Crystal & Space group & Theory & Result & experiment \\
\hline
La3Pt2Al4 & C2/m & r2SCAN & nearest neighbours (Pt–Al) 2.50 Å; nearest neighbours (La–Pt) 3.07 Å; nearest neighbours (La–Al) 3.25 Å & - \\
C12H14Cl4N2Pt & P-1 & r2SCAN & r2SCAN gap without the coupling 2.19 eV & - \\
NaPb2CrCl8 & P2/m & r²SCAN+U+rVV10 & nearest neighbours (Cr–Cl) 2.36 Å; nearest neighbours (Na–Cl) 2.76 Å; nearest neighbours (Pb–Cl) 2.77 Å & - \\
GeClF & P1 & r²SCAN+rVV10 & mean Bader charge (Ge) 1.37 e; mean Bader charge (Cl) -0.60 e; mean Bader charge (F) -0.76 e & - \\
IrSF & R3m & r²SCAN+rVV10 & bulk modulus 61 GPa & - \\
Sc2Cu4Ga3 & Cmce & r2SCAN & volume 15 Å³/atom & - \\
C16H14N2O2 & P-1 & r²SCAN+rVV10 & energy above hull 213 meV/atom; cohesive energy 5.14 eV/atom; density 1.45 g/cm³ & - \\
BiCuP2Se6 & R-3 & r²SCAN+rVV10 & formation energy -0.2 eV/atom & - \\
Y4NiIr3 & Pmmm & r2SCAN & mean Bader basin volume (Y) 14.1 Å³; mean Bader basin volume (Ni) 21.1 Å³; mean Bader basin volume (Ir) 26.8 Å³ & - \\
GdIrIn & P-62m & r2SCAN & resistivity times mean free path along worst axis 35.3 ×10⁻¹⁶ Ω m² & - \\
RbTlCdCl6 & P312 & r²SCAN+rVV10 & field gradient Vzz (Cd) 0.26 ×10²¹ V/m²; field gradient's asymmetry (Cd) 0.00; field gradient Vzz (Cl) 10.9 ×10²¹ V/m²; field gradient's asymmetry (Cl) 0.96; quadrupole coupling size (Cl) 21.5 MHz; highest NQR line (Cl) 12.3 MHz & - \\
La4AgIn & P21/m & r2SCAN & elastic constant (C44) 16.8 GPa; elastic constant (C55) 11.8 GPa; elastic constant (C66) 15.4 GPa; elastic constant (C15) 3.5 GPa; elastic constant (C25) 2.4 GPa; elastic constant (C35) -4.6 GPa & - \\
Nb6VFe & I4/mmm & r2SCAN & formation energy 0.0 eV/atom & - \\
Zr3NbV8 & R3m & r2SCAN & states at the Fermi level 1.53 per eV per atom & - \\
HfTi2AlN & P4/mmm & r2SCAN & resistivity times mean free path along worst axis 34.4 ×10⁻¹⁶ Ω m² & - \\
Ta2VW3 & P4/mmm & r2SCAN & interband ε2 (3 eV) 19; interband ε2 (5 eV) 23 & - \\
Rb3In3SnO8 & R-3m & r2SCAN & energy above hull 1 meV/atom; cohesive energy 4.16 eV/atom; density 5.77 g/cm³; formation energy with spin-orbit coupling -1.798 eV/atom & - \\
Bi2GeO5 & C2/c & HSE06 & calculated band gap 3.8 eV & Bi2GeO5 (orthorhombic, Cmc21): optical gap = 3.35 eV (powder, nanostructure, from absorption edge near 370 nm, nanosheet microflowers, UV-vis diffuse reflectance) \\
La2Fe2Ge2N & C2/m & r2SCAN & mean Bader basin volume (La) 21.8 Å³; mean Bader basin volume (Fe) 13.4 Å³; mean Bader basin volume (Ge) 24.6 Å³; mean Bader basin volume (N) 13.3 Å³ & - \\
PdAu5Bi4 & I4 & r2SCAN & states at Fermi level with spin-orbit coupling 0.46 per eV per atom & - \\
BiAsN & Cm & r²SCAN+rVV10 & mean electron effective mass 0.32 m_e & - \\
CaMg9Ag2 & I41/amd & r2SCAN & interband ε2 (0.5 eV) 119; interband ε2 (0.75 eV) 77; interband ε2 (1 eV) 54; interband ε2 (1.25 eV) 38; interband ε2 (1.5 eV) 26; interband ε2 (2 eV) 13 & - \\
Cs2RbIrO4 & I-4m2 & r2SCAN & sizes of spin moments (with spin-orbit coupling, Ir) 0.63 μB; sizes of spin moments (with spin-orbit coupling, O) 0.20 μB & - \\
La2Ag4ZnAl3 & P-4m2 & r2SCAN & mean Bader charge (La) 1.54 e; mean Bader charge (Ag) -1.45 e; mean Bader charge (Zn) -0.02 e; mean Bader charge (Al) 0.91 e & - \\